Computed values

4H-SiC, N in an interstitial position (Nᵢ), 4H, q = -1; HSE (remark: from a small supercell, whose images affect the defect strongly); d(N–C) to the closest C atom 1.44 Å; radial force constant of the shortest N–C pair 28.2 eV/Å²; d(N–Si) to the closest Si atom 1.64 Å; radial force constant of the shortest N–Si pair 30.8 eV/Å²; separation of nitrogen from its 2nd nearest neighbouring silicon atom 1.91 Å; k_stretch(N–Si) for the 2nd closest Si atom to N 1.1 eV/Å²